DFT results

wurtzite Al0.75Sc0.25N with Ca on 8.33% of the cation sites and Ti on 8.33% of the cation sites, stress-free, one quasi-random Al28Sc12Ti4Ca4N48 cell | DFT-PBEsol (remark: the same calculation in r2SCAN+rVV10 missed its lab check) | in-plane optical dielectric constant (perpendicular to c): 5.74 | ε$_{∞}$,∥: 6.09
Ge-substituted ZnO (P63mc, Zn-site dopant fraction 2.78%, dopant concentration 1.2×10²¹ cm⁻³), periodic array of neutral dopants, at the undoped r2SCAN lattice, no spin-orbit coupling | LAK on r2SCAN geometries (remark: not checked against measurements) | n/N$_{D}$: 2
*H$_{2}$O → *OH + *H on Mo$_{3}$Si(110) (Si-terminated) | rev-vdW-DF2 (remark: this method missed its lab check) | activation energy from the adsorbed reactant: 0.91 eV | energy of the activated complex relative to the reactant in the gas phase: 0.31 eV
InGaZnO$_{4}$ in the amorphous phase, H atom (neighbours Zn at 1.63 Å (which has 3 O), Ga at 1.73 Å (3 O); nearest O at 2.47 and 2.71 Å; H at 2.26 Å) at an O vacancy holding two H (charge 0; as two H on metals; the missing O was bonded to 2 Ga and 1 Zn; nearest metals Ga at 1.7 Å, Ga at 1.9 Å, Zn at 2.0 Å, Zn at 3.8 Å and In at 3.9 Å) | LAK on r2SCAN geometries (remark: such values missed their lab check, which had only other elements; a learned potential made the glass) | electric quadrupole coupling constant C_Q of the ²H nucleus: 0.080 MHz | η (EFG): 0.22
In-Zn-O in the amorphous phase (In:Zn at. ratio 1:1), In atom (bonded to 5 O; 3.20 Å from the defect) at an O vacancy holding one H (charge -1; as H on metal; the missing O was bonded to 2 In and 1 Zn; nearest metals In at 1.6 Å, In at 1.8 Å, Zn at 2.3 Å, In at 3.2 Å and In at 3.3 Å) | DFT-r2SCAN (remark: such values missed their lab check, which had only other elements; a learned potential made the glass; the structure isn't a minimum in HSE06; it may ionize in a larger cell; metals trap two of the electrons, and in HSE06 such forms are almost never as stable as charge +1) | C_Q(¹¹⁵In): 296 MHz | η (EFG): 0.74
diamond cubic Si (Fd$\bar{3}$m, No. 227), monovacancy neighboring N at a substitutional site (Vac$_{\mathrm{Si}}$–N$_{\mathrm{Si}}$), charge 0, spin 1/2, about Cs symmetry, nucleus: Si with 3 Si at 2.33 to 2.34 Å, with the most spin | PBEsol on HSE06 geometries (remark: the isotropic part lacks core polarization) | isotropic ²⁹Si hyperfine parameter A$_{iso}$: -222 MHz | ²⁹Si dipolar hyperfine coupling T (A∥ = a$_{iso}$ + 2T): -42.3 MHz
Tl interstitial in hydrogenated amorphous silicon nitride (a-SiN:H, 20 at.% H), Fermi level at mid-gap | HSE06 on r2SCAN geometries (remark: not checked against measurements; the glass is a bond-switching model; the guest binds to a flaw of the glass in some cells) | stable charge state q: 1 e
In-Ga-Zn oxide (amorphous, 3:2:1 metal atomic ratio), Zn atom (bonded to 5 O at 1.89 to 2.42 Å), defect-free, quenched sample 1 | r2SCAN with semicore states (remark: such values missed their lab check; a learned potential made the glass) | ⁶⁷Zn NQCC (C_Q): -24.2 MHz
rutile TiO2 with 2 Sc for Ti and 1 O vacancy in 8 formula units, lowest arrangement found, (110) film clamped to the lattice of SnO2, space group Cm | r2SCAN+rVV10 (remark: not checked against measurements; for one orientation of the dopants) | mean Ti–X distance (X = bonded atom): 1.935 Å | minimum Ti bond distance d$_{min}$: 1.790 Å | Ti effective coordination number: 5 | maximum titanium offset with respect to its site in the ideal structure: 0.42 Å | mean Sc–X distance (X = bonded atom): 2.128 Å | minimum Sc bond distance d$_{min}$: 2.058 Å
electron-impact dissociative attachment of OsBr$_{2}$ gas forming OsBr and Br⁻ | CCSD(T)//ωB97X-D3(BJ) (remark: not checked against measurements; includes a large, rough spin-orbit shift) | 0 K thermochemical threshold energy: 0.30 eV
amorphous In-Ga-Zn oxide (In:Ga:Zn = 1:3:6), O atom (neighbours Ga at 1.86 Å (which has 4 O), Ga at 1.98 Å (4 O), Zn at 2.06 Å (4 O), Zn at 2.08 Å (4 O); 3.01 Å from the defect) at an O vacancy (charge 0; the missing O was bonded to 2 Ga and 1 Zn; nearest metals Ga at 1.3 Å, Ga at 1.7 Å, Zn at 2.3 Å, Ga at 3.1 Å and Zn at 3.1 Å), 1 eV broadening, energy scale calibrated to ZnO's measured peak | r2SCAN with a full core hole (remark: such values missed their lab check; a learned potential made the glass) | onset energy of the oxygen K-edge NEXAFS spectrum at the 0.25 Mb level: 532.98 eV | O K-edge XAS centroid (528–548 eV): 538.56 eV | location of the 1st of 2 maxima in the O K-edge absorption cross-section: 534.7 eV | hν at the 2nd of 2 O K-edge absorption maxima: 538.3 eV
α-cristobalite SiO2(101) with 4.9 single silanols per nm², band of the symmetric Si-O stretch of O bonded to C and Si (mixed with the motion of the slab's own bonds; the lower in wavenumber of 2 such; one mode per cell) at the reacting site after the step O-H* + SiPh(OMe)3 → O-SiPh(OMe)2* + MeOH, 1.6 nm² cell | r2SCAN+rVV10 (remark: the product may have lower forms) | average length of the stretching bonds: 1.639 Å | longitudinal interatomic force constant (Cartesian IFC) of the bond: 23.8 eV/Å²
pristine (010) facet of Pnma NiSi (smallest lattice constant b), Cl atom (bonded to W, and to Si of the surface; one of 2 alike) of intact adsorbed WOCl4, coverage 0.89 per nm² | r2SCAN on r2SCAN+rVV10 geometries (remark: the thin slab distorts; the surface is metastable, as it has a lower form; at best metastable, as a reacted form is lower) | ground-state Bader charge of Cl: -0.69 e | q$_{Bader}$(Cl) with the core hole (hole charge included): -0.07 e | Bader electrons gained by the adsorbate upon core-hole creation (overestimates the charge transfer): 0.58
gas-phase reaction WOCl4(NCMe) → WOCl4 + MeCN, NCMe: acetonitrile | r2SCAN-D4//PBE0-D3(BJ) (remark: this method missed its lab check) | DH_298 (bond dissociation enthalpy): 60.0 kJ mol⁻¹
clean Co(0001) surface, reaction AlMe2(OiPr) → C5H12AlO* + H* (by C-H scission; AlMe2(OiPr) = isopropoxodimethylaluminium), 0.84 nm² cell | r2SCAN+rVV10 (remark: not checked against measurements) | reaction energy from the separated reactants to the adsorbed products, with the surface annealed: -2.65 eV
clean Mo(110) surface, O atom (bonded to C, and to Mo of the surface) of intact adsorbed W(CO)6, coverage 0.89 per nm² | PBEsol ΔSCF on r2SCAN+rVV10 geometries (remark: its lab check passed, but had no case like this; partly dissociated, with a bond stretched by over 18%) | O 1s binding energy (referenced to the Fermi level, calibrated to one measured line): 531.16 eV
ZrO$_{2}$ in the polar orthorhombic Pca2_1 structure with Al replacing 3.12% and Sc replacing 3.12% of the cations, charge-balanced by vacancies on 1.56% of the O sites, stress-free, one quasi-random Zr30AlScO63 cell | DFT-HSE06 (remark: not checked against measurements) | computed bandgap energy (counting any defect levels): 5.14 eV
monoclinic ZrO$_{2}$ (P2$_{1}$/c, No. 14), F substituting for O (F$_{\mathrm{O}}$), charge 0, spin 1/2, on the O site with 3 Zr at a mean 2.09 Å, about C1 symmetry, nucleus: Zr with 7 O at 2.07 to 2.29 Å, 3.32 Å from the atom with the most spin | r2SCAN on HSE06 geometries (remark: hardly checked against measurements for such a metal; the orbital term is left out, and may be large; the isotropic part lacks core polarization; in a test radical the isotropic part was over 25% off the all-electron value) | axial hyperfine parameter b of ⁹¹Zr (defined by A∥ = a + 2b): -1.84 MHz
Si$_{4}$O$_{5}$N$_{2}$ glass, reaction Si-N + H2O → Si-OH + H-N of one molecule with one Si-N bond, at one 1.76 Å bond picked as typical, with the attacked Si bonded to 3 O and 1 N, and the leaving N to 3 Si at angles of 111° and 119° to the bond, with the molecule beside it, before it reacts | r2SCAN+rVV10 (remark: a learned potential made the glass) | Si···N separation of the attacked centre and the leaving atom: 1.76 Å | distance of the molecule's oxygen atom from the attacked silicon atom: 3.80 Å | internuclear distance r from the transferred H to the O of the attacking molecule: 0.97 Å | leaving N–transferred H separation: 2.76 Å
clean TiSi$_{2}$(001) with the C54 structure, reaction [C5H4N]* + HfCl4 → Cl* + [C5H4N]HfCl3* at a full inhibitor layer of pyridine (bound by pyridine → C5H4N* + H*; 3.8 per nm²), less one molecule per cell,, 1.57 nm² cell | optB88-vdW//r2SCAN+rVV10 (remark: not checked against measurements; the slab has a lower form; the top may be a constrained point on the way into the layer) | transition-state level, with the zero of energy at the separated reactants: -0.11 eV
sixth transition state in the aqueous cleavage of the Si-N bond of Si(NH2)3-N(CH3)SiH3 (a cluster model of SiCN) by acid hydrolysis with H3O⁺, 3 further explicit waters, etchant at 1 mol/L, associative path; at this point: H transfer | B3LYP-D4/C-PCM | Si-N bond distance (bond to the leaving group): 2.002 Å | unsigned wavenumber of the imaginary mode: 990 cm-1
H-terminated Si(001)-(2×1) under −3.0% biaxial strain, neutral Sb atom on Si's site, 2.22 nm² cell | rev-vdW-DF2//r2SCAN+rVV10 (remark: r2SCAN+rVV10 missed its lab check; a state is metallic, and so sensitive to the k-mesh) | segregation energy from the ninth atomic layer to the top atomic layer (negative if favourable): 0.28 eV | segregation energy from the ninth atomic layer to the second atomic layer (negative if favourable): 0.01 eV | segregation energy from the ninth atomic layer to the third atomic layer (between the dimer rows) (negative if favourable): 0.02 eV | segregation energy from the ninth atomic layer to the third atomic layer (under a dimer row) (negative if favourable): 0.05 eV | segregation energy from the ninth atomic layer to the fourth atomic layer (between the dimer rows) (negative if favourable): -0.06 eV | segregation energy from the ninth atomic layer to the fourth atomic layer (under a dimer row) (negative if favourable): 0.12 eV
Sn:HfO$_{2}$ in the non-polar Pbcn phase, 6.25% Sn on cation sites, stress-free, one quasi-random Hf30Sn2O64 cell | DFT-PBEsol (remark: not checked against measurements) | energy difference from the polar Pca2_1 phase, E − E(Pca2_1): 41.2 meV per formula unit
amorphous In-Ga-Zn oxide (In:Ga:Zn = 2:1:2), O atom (bonded to 2 In, 1 Ga and 1 Zn; 3.87 Å from the defect) at interstitial H (charge -1; as H on metal; nearest metals Ga at 1.6 Å, Ga at 2.1 Å, Zn at 2.9 Å, Ga at 3.2 Å and Ga at 3.2 Å) | LAK on r2SCAN geometries (remark: such values missed their lab check; a learned potential made the glass; usually not the lowest form at this charge; the sign means little, as η is near 1) | ¹⁷O quadrupole coupling C_Q (eQV_zz/h): 2.77 MHz